Calculated properties

Task: estimate the ωB97M-V//ωB97X-D3(BJ) result for gaseous Pt(CO)3(PMe3) (name: tricarbonyl(trimethylphosphine)platinum).
Answer: C 2p share of the extra electron's orbital in the fragmented anion 62 %, O 2p share of the extra electron's orbital in the fragmented anion 23 %, share of the extra electron's orbital in the fragmented anion that lies outside the free atoms' occupied shells 13 % and root-mean-square radius of the extra electron's orbital in the fragmented anion 2.4 Å